[DFT-HSE06] wurtzite BeO, defect pair of F replacing O and H at an interstitial site (remark: shallow levels aren't counted): highest stable charge = 2 e
[r2SCAN with HSE06 band edges] monoclinic Bi₂(SeO₃)₃ (P2₁/c), native Bi interstitial (remark: further charges may be stable): transition level above valence band (+3/+1) = 2.59 eV, transition level below conduction band (+3/+1) = 2.19 eV, transition level above valence band (+1/-1) = 2.73 eV, transition level below conduction band (+1/-1) = 2.05 eV, transition level above valence band (-1/-2) = 3.67 eV, transition level below conduction band (-1/-2) = 1.11 eV
[r2SCAN+rVV10] tetragonal C₂₄H₂₀BNa(100) surface (I4̄2m), top layer 2 H, then 2 H, 2 C, 2 H, 2 C, 2 C and 2 C: outer atoms move out from slab middle (H) = 0.02 Å
[r2SCAN with HSE06 band edges] orthorhombic Zn₃WN₄ (Pmn2₁), H at an interstitial site, defect formation energy minimized over growth conditions: formation energy with Fermi level at valence band top (charge +1) = -0.42 eV, formation energy with Fermi level at valence band top (charge -1) = 4.77 eV
[DFT-r2SCAN] Lu2Ge2O7 (P41212), neutral Lu vacancy, Lu-rich: unrelaxed formation energy = 16.78 eV, change of net moment = 1 μB
[r2SCAN with HSE06 band edges] ZnBe3Te4 (P-43m), Te on Zn's site, in the growth that favours it most: formation energy with Fermi level at valence band top (charge +3) = 2.19 eV, formation energy with Fermi level at valence band top (charge +2) = 1.63 eV, formation energy with Fermi level at valence band top (charge +1) = 2.01 eV, formation energy with Fermi level at valence band top (charge 0) = 2.79 eV, formation energy with Fermi level at valence band top (charge -1) = 4.51 eV, formation energy with Fermi level at valence band top (charge -2) = 6.30 eV
[DFT-r2SCAN] trigonal Ti₆In₂N(0001) surface (P3̄m1), top layer 2 Ti, then TiIn: outer atoms move out from slab middle (Ti) = -0.05 Å
[r2SCAN with HSE06 band edges] xenotime-type ScPO₄, Al replacing Sc, defect formation energy minimized over growth conditions (remark: further charges may be stable): formation energy with Fermi level in mid gap = 1.94 eV
[DFT-r2SCAN] MgIr3Si7 (R-3c), neutral Mg vacancy, Mg-rich: unrelaxed formation energy = 2.61 eV, change of net moment = 0.0 μB
[r2SCAN with HSE06 band edges] trigonal Sr₂Zn₂O₂SeS (P3m1), Fe replacing Zn, position 1c, fractional coordinates 2/3, 1/3, 0.26, growth conditions minimizing the defect's E_f: formation energy with Fermi level at valence band top (charge +1) = -0.72 eV, formation energy with Fermi level at valence band top (charge 0) = 0.45 eV, formation energy with Fermi level at valence band top (charge -1) = 3.46 eV
[DFT-r2SCAN] Pd2MnIn (Fm-3m), (100) surface, ending in half a plane of MnIn over 2 Pd: work function = 3.9 eV
[DFT-HSE06] HfZrO4 (Pc), Sr on Hf's site next to interstitial H, an ordered alloy (remark: the host may rearrange around Sr_Hf–H_i(+2); the host may rearrange around Sr_Hf–H_i(+1)): transition level above valence band (+2/+1) = 0.61 eV, transition level below conduction band (+2/+1) = 4.98 eV
[r2SCAN+rVV10] CdSnAs₁.₈P₀.₂ (I4̄2d), disordered solid solution: mean nearest neighbour distances (Cd–As) = 2.64 Å, mean nearest neighbour distances (Cd–P) = 2.57 Å, mean nearest neighbour distances (Sn–As) = 2.61 Å, mean nearest neighbour distances (Sn–P) = 2.54 Å
[DFT-r2SCAN] Y5Si4 (Pnma), (010) surface, ending in Si over Y: work function = 4.5 eV
[DFT-HSE06] monoclinic ZrO₂, defect pair of Al replacing Zr and an O vacancy (remark: the host may rearrange around Al_Zr(+1)): binding energy (positive if they attract) (Fermi level at the host's own trapped hole's level) = 0.61 eV
[r2SCAN+rVV10 with HSE06 band edges] monoclinic Sr₂Si₂Se₅ (P2₁/c), H at an interstitial site, defect formation energy minimized over growth conditions (remark: further charges may be stable): formation energy with Fermi level in mid gap = 1.71 eV
[DFT-HSE06] CsRb2CdH5 (I4/mcm), Rb on Cd's site: transition level above valence band (+3/+1) = 1.28 eV, transition level below conduction band (+3/+1) = 2.51 eV, transition level above valence band (+1/-1) = 2.22 eV, transition level below conduction band (+1/-1) = 1.56 eV
[DFT-r2SCAN] orthorhombic CaV₃Sb₄(001) surface (Fmmm), top layer Ca, then 2 Sb: moment within spheres of topmost atoms (V) = 1.74 μB
[DFT-r2SCAN] BiCuO3 (Pnma), neutral Cu vacancy, Cu-rich: unrelaxed formation energy = 5.62 eV, change of net moment = 1 μB
[r2SCAN+rVV10 with HSE06 band edges] orthorhombic BiPS₄ (Ibca), Fe replacing Bi, 8e site (0, 0.25, 0.11) (remark: further charges may be stable): zero phonon line (hole capture at charge -1) = 1.35 eV, relaxation energy (hole capture at charge -1) = 0.41 eV, mean phonon energy (hole capture at charge -1) = 35 meV, lower bound on the Huang Rhys factor (hole capture at charge -1) = 11.8, classical barrier to nonradiative capture (hole capture at charge -1) = 0.54 eV, emission peak if radiative (hole capture at charge -1) = 0.94 eV
[DFT-r2SCAN] BaAu2P4 (Fddd), (013) surface, ending in P over P and BaAu2: outer atoms move out from slab middle (P) = -0.25 Å
[DFT-r2SCAN] rhombohedral Li₇TaO₆ (R3): energy above hull = 35 meV/atom, cohesive energy = 4.95 eV/atom, density = 4.22 g/cm³, formation energy with spin-orbit coupling = -2.376 eV/atom
[r2SCAN with HSE06 band edges] trigonal Li₄P₂S₆ (P3̄m1), As replacing S, most favourable growth environment for this defect, position 6i, (x, y, z) = (0.23, 0.77, 0.24): formation energy with Fermi level in mid gap = 1.61 eV
[DFT-r2SCAN] orthorhombic Fe₃N₂(010) surface (Pbcm), top layer a half-occupied layer of N, then Fe₂N: work function = 4.8 eV